Computed values

NbRu3 (P63/mmc) | r2SCAN | density of states within about 0.4 eV of the Fermi level 1.132 states/eV per atom
tetragonal ScCo₂Ga₂ (No. 139) | r2SCAN | density of states within about 0.4 eV of the Fermi level 0.683 states/eV per atom
body-centered cubic Au | SG4 | density of states within about 0.4 eV of the Fermi level 0.277 states/eV per atom
tetragonal WIr₄ (No. 87) | rSCAN | density of states within about 0.4 eV of the Fermi level 0.824 states/eV per atom
tetragonal IrSnPb (No. 129), SL with (m, n) = (1, 1) | PBEsol | density of states within about 0.4 eV of the Fermi level 0.431 states/eV per atom
hexagonal Zr₆FeSe₂ (No. 189) | rVV10 | density of states within about 0.4 eV of the Fermi level 0.842 states/eV per atom
orthorhombic RhSn₂ (No. 64) | LDA | density of states within about 0.4 eV of the Fermi level 0.377 states/eV per atom
Nb3Zn (Pm-3n) | PBEsol | density of states within about 0.4 eV of the Fermi level 1.270 states/eV per atom
orthorhombic ZrTiSiGe (No. 25), SL with (m, n) = (2, 2) | LDA | density of states within about 0.4 eV of the Fermi level 0.562 states/eV per atom
trigonal Na₂TiAlTe₄ (No. 164), SL with (m, n) = (2, 2) | LDA | density of states within about 0.4 eV of the Fermi level 0.434 states/eV per atom | spin polarisation near the Fermi level 42.17 % | largest spin moment on one atom 0.694 μB
rhombohedral Nb₂GaC (No. 160) | r2SCAN | density of states within about 0.4 eV of the Fermi level 0.346 states/eV per atom
orthorhombic Zr₃GaC (No. 63) | PBEsol | density of states within about 0.4 eV of the Fermi level 0.686 states/eV per atom
orthorhombic WCo (No. 51) | OFR2 | density of states within about 0.4 eV of the Fermi level 0.901 states/eV per atom
MoMnFeGa (F-43m) | WC | density of states within about 0.4 eV of the Fermi level 0.612 states/eV per atom
tetragonal Ti₂ZnCdMg₄ (No. 123), SL with (m, n) = (2, 2) | LDA | density of states within about 0.4 eV of the Fermi level 0.890 states/eV per atom
WBC (P2/m), 1 + 1 superlattice | HISS | density of states within about 0.4 eV of the Fermi level 0.224 states/eV per atom
tetragonal AgCu₂I₄ (No. 111) | HSE06 | density of states within about 0.4 eV of the Fermi level 0.623 states/eV per atom
hexagonal YLu (No. 187), SL with (m, n) = (3, 3) | r²SCAN-L | density of states within about 0.4 eV of the Fermi level 1.624 states/eV per atom
monoclinic Ag₂Zn₂InGa (No. 6) | SCAN+rVV10 | density of states within about 0.4 eV of the Fermi level 0.284 states/eV per atom
tetragonal Sc₆In₂CN (No. 123), SL with (m, n) = (1, 1) | r2SCAN | density of states within about 0.4 eV of the Fermi level 0.361 states/eV per atom
PrFeSi2 (Cmcm) | mBEEF | density of states within about 0.4 eV of the Fermi level 0.967 states/eV per atom | spin polarisation near the Fermi level 36.55 % | largest spin moment on one atom 2.061 μB
orthorhombic LaCuHg₂ (No. 63) | r2SCAN | density of states within about 0.4 eV of the Fermi level 0.624 states/eV per atom
hexagonal AgCu₆In (No. 187) | r²SCAN+D3(BJ) (remark: doubtful: the k-mesh, or the interpolation on it, may be too coarse) | density of states within about 0.4 eV of the Fermi level 0.242 states/eV per atom
Mg4ZnSiAl4 (Pmma), 2 + 2 superlattice | WC | density of states within about 0.4 eV of the Fermi level 0.382 states/eV per atom